{"formula": "CaZnGa", "sg": "P63/mmc", "xc": "DFT-HSE06", "electronic density of states near the Fermi level (within about 0.2 eV) [states/eV per atom]": 0.378, "Hill shear modulus [GPa]": 37.69, "aggregate Young's modulus Y (VRH) [GPa]": 88.59, "elastic constant C11 [GPa]": 131.8, "elastic constant C12 [GPa]": 17.93, "elastic constant C13 [GPa]": 26.90}
{"formula": "Cd2Sn2SSe2Te", "sg": "Pmm2", "xc": "DFT (LDA)", "electronic density of states near the Fermi level (within about 0.2 eV) [states/eV per atom]": 0.216}
{"formula": "hexagonal NiGeN2", "sg": "P63/mmc, #194", "xc": "OFR2", "electronic density of states near the Fermi level (within about 0.2 eV) [states/eV per atom]": 0.309}
{"formula": "hexagonal Ru-Ni-Cu compound RuNi2Cu", "sg": "P-6m2, #187", "case": "(11-20)-plane biaxial strain: +0.5%", "xc": "DFT (LDA)", "electronic density of states near the Fermi level (within about 0.2 eV) [states/eV per atom]": 1.075, "average electron speed at the Fermi level [10⁵ m/s]": 3.196}